[DFT-PBEsol] GeTi2O6 (space group C2, No. 5) (remark: doubtful: it includes the strain energy of another functional's geometry): E_form = -2.52 eV/atom
[DFT-PBEsol] Pt2In3Al (space group Cmmm): E_form = -0.55 eV/atom
[DFT-PBEsol] SnPbCs2F6 (space group P4/mmm, No. 123): E_form = -2.46 eV/atom
[PBE+D3(BJ)] Zn3SnO4 (space group C2/m, No. 12) (remark: doubtful: it includes the strain energy of another functional's geometry): E_form = -1.16 eV/atom